Calculated properties

Ti5N4 [R-3m]; PET-MAD-S 1.6 (machine-learned potential); lowest optical phonon at the zone centre (negative if imaginary) 87.94 cm⁻¹